DFT results

[r2SCAN on HSE06 geometries] monoclinic zirconium dioxide (P21/c), Nb–H defect pair (Nb_Zr–H_i), charge -1, spin 1/2, about C1 symmetry, nucleus: O with 3 Zr at 2.15 to 2.20 Å, 1 H at 2.26 Å and 1 Nb at 2.26 Å, 2.26 Å from the atom with the most spin (remark: in a test radical the isotropic part was over 25% off the all-electron value): ¹⁷O isotropic hyperfine coupling constant = 0.15 MHz, ¹⁷O anisotropic hfi parameter (A∥ − a)/2 = -1.97 MHz
[PBEsol] antipolar orthorhombic (Pbca) ZrO2 with Se on 1.56% of the anion sites, stress-free, Zr32O63Se cell (remark: not checked against measurements): smallest pseudocubic lattice constant = 5.046 Å, b_pc (a_pc ≤ b_pc ≤ c_pc) = 5.085 Å, max(a_pc, b_pc, c_pc) = 5.271 Å